Calculated properties

| crystal | space group | system | functional | remark | result |
|---|---|---|---|---|---|
| NaInO2 | R-3m | carriers: electrons | a model fitted to full electron-phonon transport (PBEsol, on bands fitted to HSE06's) | - | highest direction-averaged electron power factor (PF), modelled by a fit to full matrix elements 3.9 μW/(cm K²) |
| KPrCdZnS4 | P3m1 | carriers: electrons | a model fitted to full electron-phonon transport (PBEsol, on bands fitted to HSE06's) | - | highest direction-averaged electron power factor (PF), modelled by a fit to full matrix elements 5.7 μW/(cm K²) |
| beta-NaFeO2-type ZnGeN2 | - | - | a model fitted to full electron-phonon transport (PBEsol, on bands fitted to HSE06's) | - | highest direction-averaged electron power factor (PF), modelled by a fit to full matrix elements 12 μW/(cm K²) |
| Rb2O2 | Immm, No. 71 | carriers: electrons | a model fitted to full electron-phonon transport (PBEsol, on bands fitted to HSE06's) | - | highest direction-averaged electron power factor (PF), modelled by a fit to full matrix elements 2.3 μW/(cm K²) |
| CuAlTeSe | P2221, No. 17 | carriers: electrons | a model fitted to full electron-phonon transport (PBEsol, on bands fitted to HSE06's) | - | highest direction-averaged electron power factor (PF), modelled by a fit to full matrix elements 11 μW/(cm K²) |
| GeBr2Cl2 | F-43m, No. 216 | carriers: electrons | a model fitted to full electron-phonon transport (PBEsol, on bands fitted to HSE06's) | - | highest direction-averaged electron power factor (PF), modelled by a fit to full matrix elements 2.3 μW/(cm K²) |
| ZnPtS2 | P42/mmc, No. 131 | carriers: both | a model fitted to full electron-phonon transport (PBEsol, on bands fitted to HSE06's) | - | highest direction-averaged electron power factor (PF), modelled by a fit to full matrix elements 28 μW/(cm K²) |
| TbBiO3 | R-3 | carriers: electrons | a model fitted to full electron-phonon transport (PBEsol, on bands fitted to HSE06's) | - | highest direction-averaged electron power factor (PF), modelled by a fit to full matrix elements 2.9 μW/(cm K²) |
| Zn2VN3 | Cmc21, No. 36 | - | a model fitted to full electron-phonon transport (PBEsol, on bands fitted to HSE06's) | - | highest direction-averaged electron power factor (PF), modelled by a fit to full matrix elements 9.7 μW/(cm K²) |
| ZnGa2SiSb4 | I-42m, No. 121 | carriers: both | a model fitted to full electron-phonon transport (PBEsol, on bands fitted to HSE06's, with spin-orbit coupling) | not converged | highest direction-averaged electron power factor (PF), modelled by a fit to full matrix elements 63 μW/(cm K²) |
| cubic BAs | F-43m, No. 216 | carriers: both | a model fitted to full electron-phonon transport (PBEsol, on bands fitted to HSE06's, with spin-orbit coupling) | - | highest direction-averaged electron power factor (PF), modelled by a fit to full matrix elements 180 μW/(cm K²); peak directionally averaged thermoelectric power factor for holes, predicted by a model fit to full matrix elements 100 μW/(cm K²) |
| alpha-SnS | - | carriers: electrons | a model fitted to full electron-phonon transport (PBEsol, on bands fitted to HSE06's, with spin-orbit coupling) | - | highest direction-averaged electron power factor (PF), modelled by a fit to full matrix elements 6.9 μW/(cm K²) |
| AgCuAl2S4 | I-42m | - | a model fitted to full electron-phonon transport (PBEsol, on bands fitted to HSE06's) | - | highest direction-averaged electron power factor (PF), modelled by a fit to full matrix elements 6.9 μW/(cm K²) |
| r-BS | - | carriers: electrons | a model fitted to full electron-phonon transport (PBEsol, on bands fitted to HSE06's) | not converged | highest direction-averaged electron power factor (PF), modelled by a fit to full matrix elements 86 μW/(cm K²) |
| chalcopyrite CuAlS2 | - | carriers: electrons | a model fitted to full electron-phonon transport (PBEsol, on bands fitted to HSE06's) | - | highest direction-averaged electron power factor (PF), modelled by a fit to full matrix elements 16 μW/(cm K²) |
| 2H-MoSe2 | P63/mmc | - | a model fitted to full electron-phonon transport (PBEsol, on bands fitted to HSE06's, with spin-orbit coupling) | - | highest direction-averaged electron power factor (PF), modelled by a fit to full matrix elements 34 μW/(cm K²) |